crystal & symmetry & case & theory & remark & result \\
\hline
CsRbSn2F6 & Pm & on the lattice of CsRbGe2F6 & HSE06 & - & computed energy band gap 3.33 eV \\
A15 Mo3Pt & Pm-3n & - & r2SCAN & - & E$_{form}$ -0.11 eV per atom \\
InAl3P2As2 & Amm2 & - & HSE06 & - & E$_{form}$ -0.57 eV per atom \\
ordered Cd$_{0.5}$Zn$_{0.5}$S & P-4m2 & uniaxial [001] strain of -0.8% & LDA & - & computed smallest direct gap 1.188 eV \\
D022 Al$_3$Ta & - & under biaxial strain of -1% in the (001) plane & PBEsol & without LO-TO splitting & ω$_{max}$(Γ) 375 cm⁻¹ \\
WInN$_3$ & P2$_1$/m & - & HSEsol & - & computed energy band gap 1.99 eV \\
Al$_2$SrS$_4$ & I422 & - & EV93 & - & orientationally averaged electronic relative permittivity ε$_r$,∞ 4.228; direction-averaged n(0) 2.056; birefringence Δn (n$_e$ − n$_o$) 0.118 \\
YTi2N3 & P-3m1 & - & vdW-DF2 & - & computed energy band gap 0.00 eV \\